Q: What does r²SCAN+rVV10 give for the Li$_2$NbO$_3$(103) surface [Immm, orthorhombic]?
A: The surface energy per unit area is 1.12 J/m2.

Q: What does r2SCAN meta-GGA give for the YCoGeO$_5$(211) surface [Pbam, orthorhombic] (no spin)?
A: The surface energy per unit area is 1.63 J/m2.

Task: estimate the r²SCAN+rVV10 result for the (01-12) surface of AgAlS$_2$ (silver aluminium sulfide) [R-3m, rhombohedral].
Answer: surface energy per unit area 0.50 J/m2

Task: estimate the r2SCAN meta-GGA result for the Pt$_3$Ga$_2$GeSi$_3$(010) surface [Pmmn, orthorhombic].
Answer: surface energy per unit area 1.09 J/m2

Q: What does r2SCAN meta-GGA give for the ZrFeSi$_2$(010) surface [Pbam, orthorhombic]?
A: The surface energy per unit area is 1.96 J/m2.

Q: What does r2SCAN meta-GGA give for the Hf$_4$OsIrPd$_2$Sn$_2$AsTe(10-14) surface [R3m, rhombohedral] (remark: may be polar)?
A: The surface energy per unit area is 1.66 J/m2.

Q: What does r2SCAN meta-GGA give for the (3-1-21) surface of NaGaGeO4 [R3] (remark: perhaps lowered by a distortion)?
A: The surface energy per unit area is 1.18 J/m2.

Task: estimate the r²SCAN+rVV10 result for the perovskite calcium hafnate(101) surface.
Answer: surface energy per unit area 1.62 J/m2

Q: What does r²SCAN+rVV10 give for the ZnInAsSe$_3$(010) surface [Pmn2$_1$, orthorhombic]?
A: The surface energy per unit area is 0.40 J/m2.

Q: What does r²SCAN+rVV10 give for the (001) surface of Sm(HSeO3)(SeO3)·2H2O [P212121]?
A: The surface energy per unit area is 0.22 J/m2.

Q: What does r2SCAN meta-GGA give for the CoAl$_3$O$_6$(10-14) surface [R3, rhombohedral] (no spin) (remark: may be polar)?
A: The surface energy per unit area is 2.45 J/m2.

Task: estimate the r2SCAN meta-GGA result for the GdIn$_{12}$Al$_3$F$_{24}$(012) surface [Fmmm, orthorhombic] (remark: perhaps lowered by a distortion).
Answer: surface energy per unit area 0.01 J/m2

Task: estimate the r2SCAN meta-GGA result for the FeCo$_2$B(010) surface [Pnma, orthorhombic].
Answer: surface energy per unit area 2.80 J/m2

Q: What does r²SCAN+rVV10 give for the Ba$_2$BiGaO$_6$(110) surface [Fm-3m, cubic]?
A: The surface energy per unit area is 1.28 J/m2.

Q: What does DFT (PBEsol) give for the Ca$_4$Cu$_2$Te$_3$(01-13) surface [P-3m1, trigonal]?
A: The surface energy per unit area is 0.47 J/m2.

Task: estimate the r²SCAN+rVV10 result for the (110) surface of AlMo3Si2ON8H3 [Cm] (remark: may be polar).
Answer: surface energy per unit area 3.03 J/m2

Q: What does r2SCAN meta-GGA give for the InGaTe$_2$(10-17) surface [P6$_3$mc, hexagonal] (remark: may be polar)?
A: The surface energy per unit area is 0.42 J/m2.

Task: estimate the r²SCAN+rVV10 result for the (001) surface of Sc4MgAs4Te [P4/nmm].
Answer: surface energy per unit area 0.24 J/m2

Task: estimate the r2SCAN meta-GGA result for the B$_2$CS(102) surface [I-42d, tetragonal].
Answer: surface energy per unit area 1.81 J/m2

Task: estimate the r2SCAN meta-GGA result for the (11-2) surface of Ta2O5 [C2/c].
Answer: surface energy per unit area 0.63 J/m2

Task: estimate the r2SCAN meta-GGA result for the inverse perovskite La$_3$SnN(110) surface.
Answer: surface energy per unit area 0.91 J/m2

Q: What does r2SCAN meta-GGA give for the (0001) surface of KNb12C8Se8 [P3m1]?
A: The surface energy per unit area is 0.19 J/m2.

Task: estimate the r2SCAN meta-GGA result for the ZrAl$_2$Si(001) surface [I4/mmm, tetragonal].
Answer: surface energy per unit area 1.42 J/m2

Task: estimate the r2SCAN meta-GGA result for the LuHfTaN$_4$(131) surface [Cmc2$_1$, orthorhombic].
Answer: surface energy per unit area 1.80 J/m2